{"compound": "TiRa2O4 (103) surface", "space_group": "P2_1/c, No. 14", "method": "DFT-r2SCAN", "surface energy per unit area [J/m²]": 0.7}
{"compound": "Sc3Cu2AgSe6 (001) surface", "space_group": "C2/m, No. 12", "method": "DFT-r2SCAN", "surface energy per unit area [J/m²]": 0.4}
{"compound": "AgCu7 (001) surface", "space_group": "Pmmm, No. 47", "method": "DFT-r2SCAN", "surface energy per unit area [J/m²]": 1.4}
{"compound": "Co3Ni4Si13As", "space_group": "R3", "system": "(41-50) surface, no spin", "method": "DFT-r2SCAN", "surface energy per unit area [J/m²]": 1.5}
{"compound": "Cd2Te3O8 (110) surface", "space_group": "C2/c, No. 15", "method": "DFT-r2SCAN", "surface energy per unit area [J/m²]": 0.4}
{"compound": "Ag2Ti2O2(AsO4)(PO4)", "space_group": "Pna21", "system": "(101) surface", "method": "r2SCAN+rVV10", "remark": "may be polar", "surface energy per unit area [J/m²]": 1.1}
{"compound": "TaRbCs2O4 (10-11) surface", "space_group": "R-3, No. 148", "method": "DFT-r2SCAN", "remark": "perhaps lowered by a distortion", "surface energy per unit area [J/m²]": 0.2}
{"compound": "MgBr2·6H2O (111) surface", "space_group": "C2/m, No. 12", "method": "r2SCAN+rVV10", "remark": "perhaps lowered by a distortion", "surface energy per unit area [J/m²]": 0.2}